DFT results

| Formula | Symmetry | measured | Method | Remark | ΔE_f [eV atom⁻¹] |
|---|---|---|---|---|---|
| SrZrPt₂Zn₂ | P3̄m1, No. 164 | - | hybrid DFT (HSE06) | - | -0.79 |
| Au₂Ag₃ | C2/m, No. 12 | - | MACE-MPA-0 (machine-learned potential) | - | -0.05 |
| Li₂ZnBr₂Cl₂ | Cmm2, No. 35 | - | SG4 | - | -1.37 |
| AgPbTeF | P4/nmm, No. 129 | - | rev-vdW-DF2 | - | -1.01 |
| W₂MoGeC₄ | P3m1, No. 156 | - | r2SCAN+rVV10 | - | 0.51 |
| CsKS | P4/nmm, No. 129 | - | DFT (r2SCAN) | - | -1.25 |
| TiMo₂Zr₆N₃ | C2/m, No. 12 | - | hybrid DFT (HSE06) | - | -0.82 |
| TaCo₂Cu | P4/mmm, No. 123 | - | SCAN | - | -0.06 |
| ScTlGeI₆ | P312, No. 149 | - | DFT (PBEsol) | - | -1.00 |
| HfTiMoNi | P4mm, No. 99 | - | DFT-LDA | doubtful: it includes the strain energy of another functional's geometry | -0.26 |
| CaLa₂Ir | R3m, No. 160 | - | hybrid DFT (HSE06) | - | -0.50 |
| LaBrI₂ | P2₁/m, No. 11 | - | vdW-DF-cx | - | -2.32 |
| monoclinic As₂Te₃ | - | formation enthalpy = -0.0781 eV/atom (monoclinic, 298.15 K) | PET-MAD-S 1.6+D3(BJ) (machine-learned potential) | - | -0.02 |
| Pt2PdCu3 | P4/mmm | - | DFT (r2SCAN) | - | -0.14 |
| ZrMoSe₃Te | P3m1, No. 156 | - | TM | doubtful: it includes the strain energy of another functional's geometry | -0.85 |
| Be₄Si₃CN₈ | C2, No. 5 | - | DFT (r2SCAN) | - | -1.04 |